First-principles data

ZnO [Cmmm] was studied in HSE06 hybrid DFT, where its theoretical energy gap equals 2.23 eV. Experiment gives ZnO (phase not stated) a band gap of 3.37 eV (direct, bulk, approximate).